DFT results

formula & case & theory & remark & result \\
\hline
surface reaction cyclo[CH$_2$CH$_2$CHCHCH$_2$CHCHCH](ads) → cyclo[CH$_2$CHCHCHCH$_2$CHCHCH](ads) + H(ads) on PtSi(011) (Si termination, b < a < c setting) & - & RPBE//rev-vdW-DF2 & the surface itself rearranges & activation energy from the adsorbed reactant 0.80 eV \\
Ru(0001) (clean surface) & bis(ethylcyclopentadienyl)ruthenium adsorbed, 1.01 nm² cell, gas at 10 Pa & transition-state theory on r²SCAN+rVV10 & crowded by its periodic images; the adsorbed molecule has a nearly broken bond & log10(equilibrium coverage) of the molecularly adsorbed species at 250 °C, as a fraction of sites and with reactions neglected 0.0 \\